When a free-standing 2D crystal of ordered In0.5Ga0.5Se0.5Te0.5 (space group No. 160) (2-layer slab) is calculated with HSE06@PBE, the calculated minimum direct energy gap is 1.683 eV.
We ran HSEsol on the (110) face of CsCl-type cesium hydride (8.2 Å thick film) and found that its valence band maximum below the vacuum level is 3.4 eV.
We ran MACE-MPA-0 (machine-learned potential) on the (11-20) face of MoSiC2 (space group No. 156) (9.3 Å thick film) and found that its E_surf is 2.1 J m⁻².
We ran r²SCAN on the Ba_Sr defect in Nb3SrO6 (space group No. 160) (1 out of 7) and found that its substitutional energy is 0.2 eV.
When a free-standing 2D crystal of CoI2 (cobalt iodide) (space group No. 164) (1L) is calculated with DFT-LDA, the density of states N(E) averaged over approximately E_F ± 0.2 eV is 1.724 states/eV per atom, the spin polarization around the Fermi energy is 12.78 % and the largest atomic spin magnetic moment is 1.239 μ_B.
When BiK6SbS8 (space group No. 8) is calculated with PET-OMat-S+D3(BJ) (machine-learned potential), the V/N is 28 Å³ per atom.
We ran GGA-PBE on ordered Hg2Sn0.5Ge0.5Se4 (space group No. 5) and found that its V/N is 29 Å³ per atom.
When SnSi5 (space group No. 164) is calculated with rev-vdW-DF2, the density of states N(E) averaged over approximately E_F ± 0.4 eV is 0.076 states/eV per atom.
When a (10-10) film of PtCrSb2 (about 7 Å thick, with Bi for the outermost Sb) is calculated with GGA-PBEsol, the density of states N(E) averaged over approximately E_F ± 0.2 eV is 0.535 states/eV per atom, the spin polarization around the Fermi energy is 23.22 % and the largest atomic spin magnetic moment is 2.962 μ_B.
When ordered HfSe1.2Te0.8 (space group No. 156) is calculated with PBE+D3(BJ), the single-crystal elastic constant C33 is 47.30 GPa, the single-crystal elastic constant C44 is 15.70 GPa and the ν_VRH is 0.205.
We ran GGA-PBEsol on the neutral Va_P defect (site 2 of 6) in beta-ruthenium tetraphosphide (space group No. 2) (30-site supercell) and found that its average outward breathing displacement of the defect's nearest neighbours is -0.044 angstrom and its max. displacement of host atoms is 0.235 angstrom.
When the (100) face of CoFe2 (space group No. 69) (5.6 Å thick film) is calculated with GGA-PBEsol, the total magnetic moment per atom is 2.4 μ_B/atom.
When Al substituting for Zn in MgZnSiO4 (space group I212121) (1 in 4) is calculated with GGA-PBE (remark: doubtful), the net spin magnetic moment per cell is 0.185 μ_B and the largest atomic spin magnetic moment is 0.092 μ_B.
When a sheet of Ge2SSe (space group P21/m) (2 layers) is calculated with DFT-LDA, the EA is 3.7 eV.
We ran GGA-PBEsol on the N_O defect in periclase (magnesium oxide) (1 out of 16) and found that its net spin magnetic moment per cell is 1 μ_B and its largest atomic spin magnetic moment is 0.436 μ_B.
When Hf3TiN4 (space group Pm-3m) is calculated with GGA-PBEsol, the V/N is 11 Å³ per atom.